Simulation summary

Task: estimate the PBEsol result for VW2Si6 (I4/mmm).
Answer: mean density of states in a window of roughly ±0.2 eV centred on E$_F$ 0.272 states/eV per atom, Voigt–Reuss–Hill shear modulus 179.1 GPa, VRH Young's modulus 421.0 GPa, C$_{11}$ 364.4 GPa, C$_{12}$ 157.3 GPa and C$_{13}$ 99.09 GPa

Q: What does HSE06 give for a film with its surfaces parallel to the (110) planes of Zn$_4$Pd$_5$Pt$_4$ (thickness: approx. 14 Å, indexing: ordered cell, substitution: Au for outermost Pt)?
A: The mean density of states in a window of roughly ±0.2 eV centred on E$_F$ is 0.316 states/eV per atom.